{"formula": "InGaZnO4 with an amorphous structure", "case": "O atom (bonded to 3 In and 1 Zn; 3.48 Å from the defect) at interstitial H (charge -1; as a hydroxyl; nearest metals Zn at 2.3 Å, Ga at 2.3 Å, In at 2.6 Å, Ga at 2.7 Å and Ga at 3.2 Å)", "xc": "HSE06 on r2SCAN geometries", "remark": "such values missed their lab check; a learned potential made the glass; it may ionize in a larger cell; metals trap two of the electrons, and in HSE06 such forms are almost never as stable as charge +1; includes a lasting rearrangement of the glass; the sign means little, as η is near 1", "quadrupole coupling C_Q of ¹⁷O [MHz]": -2.81}
{"formula": "surface-bound C2H2 on silicon-terminated NiSi2(111)", "xc": "optB88-vdW//rev-vdW-DF2", "remark": "the same calculation in rev-vdW-DF2 missed its lab check on binding energies", "harmonic free energy of adsorption at 10 Pa (200 °C) [eV]": -0.56, "harmonic free energy of adsorption at 10 Pa (300 °C) [eV]": -0.29, "harmonic free energy of adsorption at 10 Pa (400 °C) [eV]": -0.03}
{"formula": "aqueous reaction H2O + H14OSi9 (SMILES O[Si]12[SiH2][SiH]3[SiH2][SiH]([SiH2][SiH]1[SiH2]3)[SiH2]2) → H16O2Si9 (SMILES O[Si]1(O)[SiH2][SiH]2[SiH2][SiH]([SiH3])[SiH2][SiH]1[SiH2]2)", "case": "non-ionized species at 1 mol·L⁻¹ in pure water, solvent not modeled explicitly", "xc": "r2SCAN-D4/SMD//B3LYP-D4", "remark": "checked against only a few measurements", "Gibbs energy of reaction at 25 °C [kJ/mol]": -69.8}
{"formula": "In-Ga-Zn oxide (amorphous, 1:3:2 metal atomic ratio)", "case": "12 O atoms (those within 4 Å of the defect) at an O vacancy (charge 0; the missing O was bonded to 3 Ga; nearest metals Ga at 1.4 Å, Ga at 1.7 Å, Ga at 2.1 Å, Ga at 3.5 Å and Ga at 3.5 Å)", "xc": "r²SCAN", "remark": "not checked against measurements; a learned potential made the glass", "mean initial-state O 1s binding-energy shift (relative to the same atoms without the defect) [eV]": 0.04}
{"formula": "a-Si3N4 with an areal density of 4.3 per nm² for NH2 and 4.3 per nm² for NH", "case": "reaction N-H* + Ru(EtCp)(NC4H4) → N-Ru(EtCp)* + pyrrole (Ru(EtCp)(NC4H4) = (ethylcyclopentadienyl)(pyrrolyl)ruthenium) at a full inhibitor layer of acetylacetone (enol) (bound by Hacac + NH2* → C5H7O2* + NH3; 3.4 per nm²), surface cell area 1.16 nm², p = 10 Pa", "xc": "transition-state theory on r2SCAN+rVV10", "remark": "not checked against measurements; from a constrained structure, not a true saddle; its edge-sharing tetrahedra may be unusually reactive; one patch of a glass that a learned potential made; the slab has a lower form; with estimated vibrations", "Arrhenius activation energy of the reaction from the adsorbed state (250 °C) [eV]": 5.81, "log10 of the prefactor of the reaction from the adsorbed state in s⁻¹ (250 °C)": 12.2, "log10 of the rate constant of the reaction from the adsorbed state in s⁻¹ (250 °C)": -43.7, "log10 of the reaction probability per collision (250 °C)": -55.7}
{"formula": "Y_Ta in a-Ta2N", "case": "sample mean, one value per site", "xc": "PBEsol on r2SCAN geometries", "remark": "not checked against measurements; a learned potential made the glass; some hops end in hardly any well; only 2 sites gave a value; sites were chosen for an easy hop of the host's atom", "barrier to hop into a neighbouring Ta vacancy [eV]": 0.69}
{"formula": "reaction Al(acac)(CH3)2* → Al(CH3)2* + acac* on Mo(111)", "case": "acac: acetylacetonate", "xc": "optB88-vdW//rev-vdW-DF2", "remark": "this method puts whole depositions too far uphill", "reaction energy (each species adsorbed separately) [eV]": -0.29}
{"formula": "SiO2 glass of ordinary density modelled by the bond-switching method", "case": "reaction Si-O + NH3 → Si-NH2 + H-O of one molecule with one Si-O bond, site selected for a low-lying product state, Si–O distance 1.64 Å, first shell of 4 O for the attacked Si and 2 Si for the leaving O, Si–O–Si = 143°", "xc": "r2SCAN+rVV10", "remark": "not checked against measurements; the glass is a bond-switching model", "energy of the molecule beside the bond before it reacts (relative to the free gas and the empty glass) [eV]": -0.44}
{"formula": "hydroxyl-covered (0001) face of alpha-Al2O3 with 15.3 bridged OH groups/nm²", "case": "band of the O-H stretch of hydrogen-bonded OH bonded to two Al (7 modes per cell), 1.4 nm² per periodic cell", "xc": "rev-vdW-DF2", "remark": "such values missed their lab check in r2SCAN+rVV10", "harmonic wavenumber (intensity-weighted mean) [cm-1]": 3420}
{"formula": "amorphous In2O3", "case": "In atom (bonded to 5 O; 3.64 Å from the defect) at an O vacancy (charge +2; the missing O was bonded to 3 In; nearest metals In at 2.5 Å, In at 2.7 Å, In at 2.8 Å, In at 2.9 Å and In at 3.6 Å)", "xc": "HSE06 on r2SCAN geometries", "remark": "such values missed their lab check, which had only other elements; a learned potential made the glass", "quadrupole coupling C_Q of ¹¹⁵In [MHz]": 193}
{"formula": "the aqueous cleavage of the Al-N bond of [Al(OH)3-NH2]⁻ (a cluster model of AlN in an alkali) by HF", "case": "3 further explicit waters, etchant at 1 mol/L, a path on which the metal first binds the new group", "xc": "r2SCAN-D4/SMD//B3LYP-D4", "remark": "this method missed its lab check; the metal has fewer neighbors than in many solids, so may react far more easily than its film; the metal may hold too few waters; ωB97M-V's barriers on metals are below measured ones", "Gibbs energy barrier at 25 °C (largest rise from the reactants or any minimum reached first) [kJ/mol]": 13.4, "log10 of the Eyring rate per bond in s⁻¹ (25 °C, 1 mol/L of etchant)": 10.4}
{"formula": "Si-I", "case": "Ag_Si defect, N↑ − N↓ equivalent to 2 μB at q = +1 and 1 μB at q = 0", "xc": "HSE", "remark": "the spin is unsure", "transition level above valence band (+1/0) [eV]": 0.28, "transition level below conduction band (+1/0) [eV]": 0.86, "experimental value": "Si (Fd-3m): defect level above the valence band 0.33 eV (for Ag, donor, defect configuration uncertain, Hall effect or DLTS), defect level below the conduction band 0.79 eV (for Ag, donor)"}